{"compound": "intermetallic W2RhCo5", "space_group": "Amm2, no. 38", "system": "+3% biaxial strain in the (100) plane", "method": "DFT (PBEsol)", "longest center-to-vertex distance in the W coordination polyhedron [angstrom]": 2.754, "strain component in the direction normal to (100) [%]": -1.971}
{"compound": "S7SeW4", "space_group": "Cm, no. 8", "system": "-1.2% biaxial strain in the (100) plane", "method": "PBE+D3(BJ)", "longest center-to-vertex distance in the W coordination polyhedron [angstrom]": 2.523, "strain component in the direction normal to (100) [%]": 0.422}
{"compound": "intermetallic Ti2W3", "space_group": "Fmmm, no. 69", "system": "-2.25% biaxial strain in the (010) plane", "method": "r2SCAN meta-GGA", "longest center-to-vertex distance in the W coordination polyhedron [angstrom]": 2.778, "strain component in the direction normal to (010) [%]": 2.212}
{"compound": "NbWO4 (niobium tungsten oxide)", "space_group": "Cmmm, no. 65", "system": "+1.5% uniaxial strain along [100]", "method": "DFT (PBEsol)", "longest center-to-vertex distance in the W coordination polyhedron [angstrom]": 2.034, "mean ε_trans [%]": -0.256}
{"compound": "W2MoO9 (tungsten molybdenum oxide)", "space_group": "Cmmm, no. 65", "system": "-0.8% biaxial strain in the (100) plane", "method": "DFT (PBE)", "longest center-to-vertex distance in the W coordination polyhedron [angstrom]": 1.925, "strain component in the direction normal to (100) [%]": 0.251}
{"compound": "intermetallic NbW2Mo", "space_group": "Imm2, no. 44", "method": "DFT (PBE)", "longest center-to-vertex distance in the W coordination polyhedron [angstrom]": 2.797}
{"compound": "WMo6C7", "space_group": "Cm", "system": "+2% biaxial strain in the (100) plane", "method": "DFT (PBE)", "longest center-to-vertex distance in the W coordination polyhedron [angstrom]": 2.243, "strain component in the direction normal to (100) [%]": -1.018}
{"compound": "NbW3S8 (niobium tungsten sulfide)", "space_group": "Cm, no. 8", "system": "-3% uniaxial strain along [010]", "method": "r2SCAN+D3(BJ)", "longest center-to-vertex distance in the W coordination polyhedron [angstrom]": 2.423, "mean ε_trans [%]": 0.556}
{"compound": "WTiSi2 (tungsten titanium silicide)", "space_group": "Pmc21, no. 26", "system": "-2% uniaxial strain along [001]", "method": "DFT (PBEsol)", "longest center-to-vertex distance in the W coordination polyhedron [angstrom]": 2.583, "mean ε_trans [%]": 0.681}
{"compound": "NbS7SeW3", "space_group": "Cm, no. 8", "system": "-1% uniaxial strain along [100]", "method": "PBE+D3(BJ)", "longest center-to-vertex distance in the W coordination polyhedron [angstrom]": 2.538, "mean ε_trans [%]": 0.091}
{"compound": "WMo", "space_group": "Cmmm", "method": "DFT (PBE)", "longest center-to-vertex distance in the W coordination polyhedron [angstrom]": 2.749}
{"compound": "intermetallic MnWCoNi", "space_group": "Fmmm, no. 69", "method": "DFT-LDA", "longest center-to-vertex distance in the W coordination polyhedron [angstrom]": 2.748}
{"compound": "TaW3Si8 (tantalum tungsten silicide)", "space_group": "Pmmm, no. 47", "system": "+1% biaxial strain in the (001) plane", "method": "DFT (PBE)", "longest center-to-vertex distance in the W coordination polyhedron [angstrom]": 2.662, "strain component in the direction normal to (001) [%]": -0.365}
{"compound": "TaWN2 (tantalum tungsten nitride)", "space_group": "Pmm2, no. 25", "system": "-0.5% biaxial strain in the (010) plane", "method": "DFT (PBEsol)", "longest center-to-vertex distance in the W coordination polyhedron [angstrom]": 2.187, "strain component in the direction normal to (010) [%]": 0.314}
{"compound": "WMoO4 (tungsten molybdenum oxide)", "space_group": "Cmmm, no. 65", "system": "+0.75% uniaxial strain along [010]", "method": "DFT (PBE)", "longest center-to-vertex distance in the W coordination polyhedron [angstrom]": 2.047, "mean ε_trans [%]": -0.110}
{"compound": "WTiO4 (tungsten titanium oxide)", "space_group": "Cmmm, no. 65", "system": "+2% biaxial strain in the (010) plane", "method": "DFT (PBE)", "longest center-to-vertex distance in the W coordination polyhedron [angstrom]": 2.037, "strain component in the direction normal to (010) [%]": -0.854}
{"compound": "As3Nb2P5W2", "space_group": "Cm, no. 8", "system": "+2% uniaxial strain along [010]", "method": "r2SCAN meta-GGA", "longest center-to-vertex distance in the W coordination polyhedron [angstrom]": 2.943, "mean ε_trans [%]": -0.439}
{"compound": "GeMoSi3W", "space_group": "Pm, no. 6", "system": "-2% biaxial strain in the (001) plane", "method": "DFT (PBEsol)", "longest center-to-vertex distance in the W coordination polyhedron [angstrom]": 2.749, "strain component in the direction normal to (001) [%]": 0.913}
{"compound": "huanzalaite (MgO4W)", "system": "-0.8% biaxial strain in the (100) plane", "method": "DFT (PBEsol)", "longest center-to-vertex distance in the W coordination polyhedron [angstrom]": 2.118, "strain component in the direction normal to (100) [%]": 0.754}
{"compound": "TiW2NbO8 (titanium tungsten niobium oxide)", "space_group": "Pmmm, no. 47", "system": "+1% uniaxial strain along [010]", "method": "r2SCAN meta-GGA", "longest center-to-vertex distance in the W coordination polyhedron [angstrom]": 2.053, "mean ε_trans [%]": -0.227}
{"compound": "WMoN2 (tungsten molybdenum nitride)", "space_group": "Imm2, no. 44", "system": "+1.2% biaxial strain in the (001) plane", "method": "DFT (PBE)", "longest center-to-vertex distance in the W coordination polyhedron [angstrom]": 2.223, "strain component in the direction normal to (001) [%]": -0.769}
{"compound": "WMo3Te8 (tungsten molybdenum telluride)", "space_group": "Imm2, no. 44", "system": "at 4.5 GPa", "method": "r2SCAN+rVV10", "longest center-to-vertex distance in the W coordination polyhedron [angstrom]": 2.705, "(V − V0)/V0 [%]": -8.478}
{"compound": "S5Se3W4", "space_group": "Cm, no. 8", "system": "+1% biaxial strain in the (100) plane", "method": "PBE+D3(BJ)", "longest center-to-vertex distance in the W coordination polyhedron [angstrom]": 2.545, "strain component in the direction normal to (100) [%]": -0.344}
{"compound": "intermetallic Ta3W2Ru5", "space_group": "P2/m, no. 10", "system": "at 4 GPa", "method": "DFT (PBE)", "longest center-to-vertex distance in the W coordination polyhedron [angstrom]": 2.984, "(V − V0)/V0 [%]": -1.443}